{"compound": "bismuth arsenide", "space_group": "R3m", "system": "neutral As vacancy, 32-atom cell", "method": "LAK", "theoretical gap between filled and empty levels [eV]": 0.000}
{"compound": "(1 0 0)-oriented Nb2CTe surface", "space_group": "Imm2", "system": "9.6 Å film", "method": "PBE", "density of states within about 0.2 eV of the Fermi level [states/eV per atom]": 0.541}
{"compound": "Ta2NbSi6", "space_group": "C222", "system": "(001) surface, 6.6 Å film", "method": "PBE", "density of states within about 0.2 eV of the Fermi level [states/eV per atom]": 0.868}
{"compound": "Ga2AlAs2Sb", "space_group": "I-4m2", "method": "PBE", "shear modulus (Hill average) [GPa]": 35.37, "Young's modulus (Hill average) [GPa]": 88.13, "elastic constant C11 [GPa]": 112.6, "elastic constant C12 [GPa]": 20.93, "elastic constant C13 [GPa]": 40.95}
{"compound": "griceite (lithium fluoride)", "system": "(0 0 1) surface, 4.0 Å film", "method": "PBE+D3(BJ)", "electron affinity [eV]": 0.88, "measured": "LiF (Fm-3m): electron affinity 1 eV (nanostructure, 15 nm nanocrystalline film on Si(001), not epitaxial, (e)"}
{"compound": "Hf2TiSe3Te3", "space_group": "Cm", "method": "PBE+D3(BJ)", "density of states within about 0.2 eV of the Fermi level [states/eV per atom]": 0.282}
{"compound": "BaFeNiAl9", "space_group": "P-6m2", "system": "neutral Ni interstitial, 24-atom cell", "method": "PBE", "density of states within about 0.4 eV of the Fermi level [states/eV per atom]": 0.306}
{"compound": "ordered Ge0.2Si0.8", "space_group": "R3m", "system": "neutral Si vacancy (site 2 of 8), 40-atom cell", "method": "PBEsol", "theoretical gap between filled and empty levels [eV]": 0.000}
{"compound": "(1 0 0)-oriented NbWSi4 surface", "space_group": "C2/m", "system": "8.0 Å film", "method": "PBEsol", "theoretical band gap [eV]": 0.00}
{"compound": "ZrTi2N3", "space_group": "C2/m", "method": "PBE", "lattice constant a [Å]": 5.369, "lattice constant b [Å]": 9.300, "lattice constant c [Å]": 3.094}
{"compound": "TiNiSi2", "space_group": "P4/mmm", "system": "Zr substitutional on Ti, 1 in 8", "method": "PBEsol", "lattice constant a [Å]": 3.789, "lattice constant c [Å]": 3.531, "mean distance from the doped site to its 12 nearest neighbours [Å]": 2.692, "change in volume per atom [%]": 1.887}
{"compound": "GaAlPAs", "space_group": "P3m1", "system": "Si substituting for Ga (next to 3 As and 1 P), 1 in 8", "method": "LDA", "remark": "doubtful: it includes the strain energy of another functional's geometry", "substitution energy [eV]": 1.19}
{"compound": "NaSnP", "space_group": "Cmc21", "system": "Ge substitutional on P, under +1% of biaxial strain in the (10-10) plane (on the ordered crystal's own axes), 1 in 8", "method": "PBEsol", "remark": "doubtful", "net spin moment of the cell [μB]": 0.343, "largest spin moment on one atom [μB]": 0.046}
{"compound": "ordered Ta0.5Nb1.5Mo", "space_group": "P-3m1", "method": "PBEsol", "lattice constant a [Å]": 4.566, "lattice constant c [Å]": 5.532, "density [g/cm³]": 10.83, "mean distance to the nearest neighbour [Å]": 2.753, "shortest distance between two atoms [Å]": 2.747}
{"compound": "YAuSn", "space_group": "P63mc", "system": "neutral Y-on-Au antisite, 36-atom cell, from the pure elements", "method": "WC", "remark": "doubtful: it includes the strain energy of another functional's geometry", "defect formation energy [eV]": 2.15}
{"compound": "(11-20)-oriented hexagonal tungsten mononitride surface", "space_group": "P-6m2", "system": "5.7 Å film", "method": "r²SCAN", "remark": "doubtful: it includes the strain energy of another functional's geometry", "surface energy [J/m2]": 1.82}
{"compound": "TiVMo2S8", "space_group": "P-1", "method": "rVV10", "remark": "doubtful: the cell and its end members may not have kept one structure", "energy of mixing from VMoS4 and TiMoS4 in the C2/m structure [meV/atom]": 5.555}
{"compound": "1T-titanium diselenide", "method": "rev-vdW-DF2", "density of states within about 0.2 eV of the Fermi level [states/eV per atom]": 0.320, "mean Fermi velocity [10⁵ m/s]": 4.186}
{"compound": "ordered Ge0.25Si0.75O2", "space_group": "P2/m", "method": "PBEsol", "lattice constant a [Å]": 4.247, "lattice constant b [Å]": 2.734, "lattice constant c [Å]": 8.519}
{"compound": "YSc2AlN4", "space_group": "Cmmm", "method": "PBEsol", "remark": "doubtful: it includes the strain energy of another functional's geometry", "energy of mixing from YSc3N4 and YAl3N4 in the Cmmm structure [meV/atom]": 20.87}
{"compound": "niobium phosphide", "space_group": "I41md", "system": "neutral P vacancy, 36-atom cell, P-rich", "method": "PBEsol", "remark": "doubtful: it includes the strain energy of another functional's geometry", "defect formation energy [eV]": 4.46}
{"compound": "(1 1 0)-oriented LiCuH2 surface", "space_group": "I-42d", "system": "9.0 Å film", "method": "HSE06", "theoretical band gap [eV]": 2.84}
{"compound": "Ti3Se2O4", "space_group": "C2", "system": "neutral O vacancy (site 2 of 3), 27-atom cell", "method": "revPBE", "theoretical gap between filled and empty levels [eV]": 0.677}
{"compound": "Sb2BiBrI2", "space_group": "P21", "method": "LDA", "remark": "doubtful: the gap is so narrow that the bands may be crossed or inverted", "theoretical smallest direct gap [eV]": 0.383}